compound, case, method, remark, result
asymmetric 52.2° Σ75 (3 -4 0)/(2 -11 10) grain boundary of CsCl-type RuAl with interstitial oxygen, "site ranked 16 of 127 from the most stable by a learned potential, 0.75 solute atoms per nm²", r2SCAN meta-GGA, -, shortest oxygen-aluminum distance 1.81 angstrom; oxygen solute charge by Bader partitioning -1.47 e; O solute Voronoi volume 11.3 Å3
interstitial oxygen in the asymmetric (-5 -3 4)/(-3 2 1) boundary with 31° misorientation in θ-phase CuAl2, "site ranked 46 of 88 from the most stable by a learned potential, 0.91 solute atoms per nm²", r2SCAN meta-GGA, -, shortest oxygen-aluminum distance 1.82 angstrom; O solute Voronoi volume 11.2 Å3
O solute at the fcc Al Σ3 (111)[1-10] STGB (coherent twin), "interstitial, 1.21 solute atoms per nm²", r2SCAN meta-GGA, the solute's site lies off the boundary plane, "shortest oxygen-aluminum distance 1.86 angstrom; Δδ_n (normal expansion, relative to clean GB) 0.04 angstrom"
O at the asymmetric 52.2° grain boundary (3 -4 0)/(2 -11 10) (Σ75) in CsCl-type NiAl, "lowest arrangement found, 1.63 solute atoms per nm²", r2SCAN meta-GGA, the solute changed the boundary's structure; a lower structure may exist; may depend on the cell's size, shortest oxygen-aluminum distance 1.79 angstrom; mean volume of the Voronoi polyhedra centred on solute oxygen atoms 12.2 Å3